DFT results

Task: estimate the r2SCAN+SOC result for the SrScPt2Ga2(11-20) surface (P-3m1, #164) (8.8 Å thick).
Answer: work function Φ 3.6 eV

Task: estimate the vdW-DF2 result for a Rh-for-Ge substitution (RhGe) in rhombohedral GeTe (1 out of 16) (remark: doubtful: it includes the strain energy of another functional's geometry).
Answer: ΔE_sub 1.9 eV